Simulation summary

r2SCAN gives zinc blende AlN with Zn on 25% of the cation sites and Si on 25% of the cation sites (stress-free, one quasi-random Al24Zn12Si12N48 cell) (remark: the same calculation in HSE06 missed its lab check) a computed bandgap energy (counting any defect levels) of 2.53 eV.

HSE06 on r2SCAN+rVV10 geometries gives P21/c-phase ZrO₂ with 6.25% Ce on cation sites, the dopants filling adjacent cation planes in turn, with the plane normal along the polar phase's b axis (fully relaxed Zr₃₀Ce₂O₆₄ supercell) (remark: not checked against measurements) a computed bandgap energy (counting any defect levels) of 4.08 eV.

PBEsol gives lutetium-doped wurtzite AlN (33.3% of cation sites) ((0001) film, equibiaxial strain +1%, one SQS realization, cell contents Al₃₂Lu₁₆N₄₈) (remark: the same calculation in HSE06 missed its lab check) a computed bandgap energy (counting any defect levels) of 2.94 eV.

HSE06 on r2SCAN+rVV10 geometries gives antipolar orthorhombic (Pbca) HfO2 with Zr on 25% of the cation sites, with the dopants filling adjacent cation planes in turn, normal to the polar phase's a axis (fully relaxed Hf₂₄Zr₈O₆₄ supercell) a computed bandgap energy (counting any defect levels) of 5.79 eV.

PBEsol predicts that Te-doped polar orthorhombic ZrO₂ (Pca2₁) with Te on 3.12% of cation sites (fully relaxed, single Zr₃₁TeO₆₄ SQS) (remark: not checked against measurements) has a computed bandgap energy (counting any defect levels) of 3.19 eV.

DD-PBE0 on r2SCAN+rVV10 geometries predicts that anatase-type TiO₂ doped with 1 Ti-site P and 1 O-site N per 8 formula units (most favorable arrangement found, P1 symmetry, no external stress) (remark: not checked against measurements) has a computed bandgap energy of 3.45 eV.

LDA gives scandium- and fluorine-doped tetragonal ZrO₂ (space group P42/nmc) with Sc on 6.25% of the cation sites and F on 3.12% of the anion sites (fully relaxed, single Zr₃₀Sc₂O₆₂F₂ SQS) (remark: not checked against measurements) a computed bandgap energy (counting any defect levels) of 3.98 eV.

r2SCAN+rVV10 gives polar orthorhombic (Pca21) HfO2 with uncompensated vacancies on 1.56% of the O sites ((001) film at +2% biaxial strain, Hf32O63 cell) (remark: not checked against measurements) a computed bandgap energy (counting any defect levels) of 1.99 eV.

HSE06 on r2SCAN+rVV10 geometries predicts that P42/nmc-phase ZrO₂ whose cation sites are 3.12% Co and whose O sites are 1.56% vacant, the vacancies compensating the dopant (fully relaxed, single Zr₃₁CoO₆₃ SQS) (remark: not checked against measurements) has a computed bandgap energy (counting any defect levels) of 4.55 eV.

HSE06 predicts that monoclinic (P21/c) ZrO2 with Ti on 6.25% of the cation sites (stress-free, one quasi-random Zr30Ti2O64 cell) (remark: not checked against measurements) has a computed bandgap energy (counting any defect levels) of 4.75 eV.

HSE06 on r2SCAN+rVV10 geometries gives Lu,Ta-codoped polar orthorhombic HfO₂ (Pca2₁) with 6.25% Lu and 6.25% Ta on the cation sites (unstressed, one Hf₂₈Lu₂Ta₂O₆₄ SQS, uniform polarization inversion, polar → tetragonal → reversed polar) a computed bandgap energy (at the transition state) of 5.52 eV.

HSE06 on r2SCAN+rVV10 geometries gives o-Hf₀.₅Zr₀.₅O₂ (Pca2₁, polar) (uniform switching with polar-spacer interchange, (111) film, ε_biax = -1%, one quasirandom Hf₁₆Zr₁₆O₆₄ cell) a computed bandgap energy (at the transition state) of 6.04 eV.

HSE06 on r2SCAN+rVV10 geometries predicts that the 180° wall between polar domains on the (314̄0) plane of wurtzite BeO (IDB* with kinks 3.5 u.c. apart, migration step = shift of the existing kinks, -4% biaxial strain ⊥ c) (remark: not checked against measurements; small changes of the gap are unreliable) has a computed bandgap energy (of a single domain, on the supercell's k-mesh) of 10.14 eV, a computed bandgap energy (with the walls, on the supercell's k-mesh) of 10.20 eV, an upward shift of the valence band top from its single-domain position of -0.04 eV and a conduction-band edge shift relative to a single domain of 0.02 eV.

PBEsol gives magnesium- and titanium-codoped wurtzite AlN, with 16.7% and 16.7% of cation sites occupied, respectively ((0001) film, equibiaxial strain -2%, one SQS realization, cell contents Al₃₂Mg₈Ti₈N₄₈) (remark: the same calculation in HSE06 missed its lab check) a computed bandgap energy (counting any defect levels) of 1.49 eV.

PBEsol predicts that wurtzite ZnO with Al on 8.33% of the cation sites and compensating vacancies on 4.17% of the cation sites (stress-free, one quasi-random Zn42Al4O48 cell) (remark: the same calculation in HSE06 missed its lab check) has a computed bandgap energy (counting any defect levels) of 0.71 eV.

PBEsol gives rhombohedral BaTiO3 [R3m] (remark: this method missed its lab check) a computed bandgap energy of 2.32 eV. Experimentally, BaTiO3 (tetragonal, P4mm) has a band gap of 3.3 eV.